Relaxed structures from a DFT study of Ti on Ga's site next to interstitial O in Ga2O3 (C2/m); on the Ga site with 6 O at a mean 2.00 Å

They can include metastable forms, forms that only their symmetry keeps from distorting, and reference structures, such as a clean host or a free molecule. Many lattices were held, and may come from another functional. Learned potentials proposed many of the starting structures, and made any amorphous part.

A supercell with the defect (67 Ga, 103 O and 1 Ti atoms, net moment 1 μB), relaxed in HSE06:
171
Lattice="-3.3507 -4.5598 -11.2842 -1.3888 -12.1593 5.641 -10.8679 6.0797 -5.6454" pbc="T T T"
Ga -13.485 1.521 -15.259
O -13.059 -4.554 -13.493
O -13.062 -1.516 -13.496
O -13.054 1.537 -13.477
Ga -10.161 -3.05 -12.951
Ga -10.17 -0.009 -12.953
O -9.181 -1.53 -12.659
O -9.186 -4.573 -12.65
Ga -13.398 -6.071 -12.34
Ga -13.409 -3.034 -12.339
Ga -13.406 0.005 -12.335
O -11.509 -3.032 -11.663
O -11.518 -0.005 -11.656
O -11.523 -6.089 -11.631
O -5.374 -4.558 -11.641
O -13.573 -7.564 -10.932
O -7.426 -6.072 -10.919
O -13.562 -4.547 -10.922
O -7.425 -3.031 -10.915
O -13.57 -1.519 -10.931
Ga -11.647 -4.507 -10.287
Ga -5.536 -6.077 -10.235
Ga -5.532 -3.04 -10.232
Ga -11.676 -1.498 -10.245
Ga -11.688 1.53 -10.232
Ti -11.746 -7.647 -10.068
O -9.767 -7.554 -9.953
O -3.623 -6.069 -9.908
O -9.744 -4.532 -9.929
O -9.763 -1.508 -9.917
O -9.777 1.52 -9.894
Ga -8.852 -9.151 -9.648
Ga -8.762 -6.052 -9.632
Ga -8.764 -3.017 -9.621
Ga -8.776 0.01 -9.623
O -11.323 -9.334 -9.188
O -11.979 -12.198 -9.102
O -5.888 -7.596 -9.08
O -11.927 -5.997 -9.097
O -5.892 -4.56 -9.081
O -12.011 -3.02 -9.094
O -5.859 -1.518 -9.07
O -12.025 0.008 -9.082
O -12.028 3.038 -9.057
O -12.849 -8.233 -8.6
O -8.372 -9.135 -7.879
O -8.33 -6.08 -7.857
O -8.326 -12.176 -7.843
O -8.32 -3.038 -7.847
O -8.315 0 -7.848
Ga -5.422 -13.679 -7.303
Ga -5.44 -10.643 -7.312
Ga -11.601 -9.106 -7.282
Ga -5.433 -7.603 -7.309
Ga -11.574 -6.078 -7.274
Ga -5.457 -4.574 -7.304
Ga -11.555 -3.037 -7.322
Ga -5.412 -1.51 -7.29
Ga -11.567 0.002 -7.31
Ga -11.565 3.038 -7.292
O -4.441 -12.154 -7.027
O -10.606 -10.646 -6.963
O -4.45 -9.124 -7.019
O -10.578 -7.593 -7.009
O -4.45 -6.084 -7.02
O -10.578 -4.559 -7.017
O -4.495 -3.066 -6.96
O -10.575 -1.516 -7.023
O -10.578 1.517 -7.006
O -10.575 4.56 -7.005
Ga -8.657 -13.689 -6.679
Ga -8.686 -10.644 -6.698
Ga -8.674 -7.609 -6.711
Ga -8.672 -4.564 -6.694
Ga -2.581 -3.034 -6.65
Ga -8.663 -1.52 -6.692
Ga -8.674 1.514 -6.691
O -6.762 -13.682 -6.006
O -6.785 -10.636 -6.022
O -12.936 -9.127 -5.969
O -6.787 -7.61 -6.03
O -12.932 -6.093 -6.014
O -6.794 -4.576 -6.008
O -6.779 -1.525 -5.998
O -6.796 1.53 -5.998
O -8.823 -12.165 -5.276
O -8.838 -9.124 -5.293
O -8.84 -6.088 -5.29
O -2.716 -4.567 -5.269
O -8.837 -3.041 -5.288
O -8.834 -0.003 -5.28
O -8.83 3.046 -5.281
O -2.72 -1.519 -5.22
Ga -6.934 -12.158 -4.598
Ga -6.945 -9.123 -4.621
Ga -13.091 -7.604 -4.577
Ga -6.953 -6.082 -4.613
Ga -6.952 -3.044 -4.599
Ga -6.949 -0.027 -4.591
Ga -6.935 2.986 -4.591
O -5.006 -15.211 -4.279
O -5.021 -12.149 -4.297
O -5.033 -9.115 -4.279
O -11.169 -7.604 -4.272
O -5.04 -6.085 -4.285
O -11.154 -4.566 -4.274
O -11.151 -1.52 -4.279
O -11.161 1.52 -4.268
O -5.05 -3.056 -4.242
O -5.047 -0.025 -4.231
Ga -4.052 -13.681 -3.951
Ga -4.042 -10.631 -3.985
Ga -10.174 -9.121 -3.992
Ga -4.042 -7.597 -3.992
Ga -10.172 -6.09 -3.99
Ga -4.053 -4.571 -3.972
Ga -10.168 -3.043 -3.989
Ga -10.17 0.003 -3.982
Ga -10.171 3.04 -3.984
Ga -4.06 -1.544 -3.942
O -7.294 -7.605 -3.465
O -7.31 -4.564 -3.452
O -7.287 -10.631 -3.45
O -7.302 -1.535 -3.425
O -7.292 1.492 -3.432
O -3.592 -10.638 -2.205
O -9.718 -9.13 -2.216
O -3.578 -7.591 -2.22
O -9.718 -6.096 -2.213
O -3.572 -4.56 -2.205
O -9.719 -3.037 -2.215
O -3.573 -1.529 -2.183
O -3.577 1.506 -2.195
O -3.939 -13.614 -2.12
Ga -6.863 -10.604 -1.67
Ga -6.794 -7.592 -1.709
Ga -6.828 -4.544 -1.689
Ga -6.838 -1.529 -1.649
O -5.83 -9.111 -1.386
O -5.827 -6.064 -1.444
O -11.949 -4.56 -1.37
O -5.831 -3.039 -1.382
O -5.911 -12.106 -1.299
Ga -3.909 -9.11 -1.066
Ga -10.06 -7.618 -1.063
Ga -10.038 -4.568 -1.075
Ga -3.996 -12.113 -0.989
Ga -3.925 -6.074 -1.048
Ga -3.924 -3.049 -1.034
Ga -3.919 -0.008 -1.034
O -2.02 -9.139 -0.374
O -8.151 -7.635 -0.421
O -2.035 -6.077 -0.365
O -8.172 -4.538 -0.396
O -2.031 -3.041 -0.349
O -4.046 -7.639 0.338
O -4.092 -10.643 0.379
O -10.162 -6.067 0.385
O -4.105 -4.553 0.361
Ga -8.223 -6.225 0.923
Ga -2.195 -10.64 1.048
Ga -2.182 -7.604 1.036
Ga -2.214 -4.56 1.052
O -6.286 -6.196 1.196
O -6.405 -9.161 1.366
Ga -5.433 -10.679 1.677
Ga -5.357 -7.678 1.656
O -2.532 -12.151 2.214
O -2.534 -9.12 2.205
O -2.546 -6.088 2.198
Ga -2.078 -12.155 3.987
